Calculated properties

zinc substituting for aluminum near the interface of amorphous Al2O3 on amorphous InGa3Zn2O8, 1.5 Å into the amorphous Al2O3 from interface 1, at a site bonded to 4 O, Fermi level at the VBM of amorphous InGa3Zn2O8, against hcp Zn and fcc Al by r²SCAN (remark: one site in one model; not checked against measurements) => defect formation energy in charge state -1 5.70 eV
hydroxylated hexagonal La2O3(0001), with 10.0 OH per nm², N atom (in C9H24HfN3; bonded to 2 C and Hf; accepting an H bond from O; one of 3 alike) of the adsorbed product of the step O-H* + Hf(NEtMe)4 → O-Hf(NEtMe)3* + HNEtMe, coverage 0.83 per nm² by r²SCAN ΔSCF on r²SCAN+rVV10 geometries (remark: not checked against measurements; one of several forms of this termination; the surface is metastable, as it has a lower form; the product may have lower forms; a little less sure, as it converged slowly) => N 1s core-level shift relative to N bonded to 2 C and one Hf in gas-phase Hf(NEtMe)4 -1.51 eV, N 1s BE shift due to core-hole screening, relative to N coordinated by 2 C and Hf in gas-phase TEMAH -0.75 eV